First-principles data

At the transition-state theory on RPBE with PBEsol's prefactor level, an individual W atom on the (100) surface of Mo (remark: the same calculation in r2SCAN+rVV10 missed its lab check on barriers) shows a rate per path of hopping in the easiest direction (25 °C) of 1.9e-24 s⁻¹, a rate per path of hopping in the easiest direction (100 °C) of 3.4e-17 s⁻¹, a rate per path of hopping in the easiest direction (250 °C) of 6.7e-09 s⁻¹ and a rate per path of hopping in the easiest direction (400 °C) of 0.00026 s⁻¹. At the B3LYP-D4/C-PCM level, the third transition state in the aqueous cleavage of the Si-Si bond of Si(SiH3)(OH)2-SiH3 (a cluster model of silicon) by water (helped by ethylenediamine) (3 further explicit waters, etchant at 1 mol/L, associative path; at this point: H transfer) shows a Si-Si distance (bond to the leaving group) of 4.128 Å and a magnitude of the imaginary frequency of 554 cm-1. According to RPBE, Bi at the Σ5 (310)[001] symmetric tilt grain boundary in fcc Cu (one solute atom per 0.81 nm²) (remark: only its sign in r2SCAN was checked against measurements) has a Rice-Wang change in the work of separation per solute atom (negative if embrittling) (solute left where the cleavage finds it) of -0.90 eV. At the DFT (r2SCAN) level, GeTe [R3m] (polar rhombohedral structure, in tension along [0001], other stresses relaxed) shows a stiffness of the softest long-wavelength acoustic wave (at 10% tensile strain) of 2.2 GPa.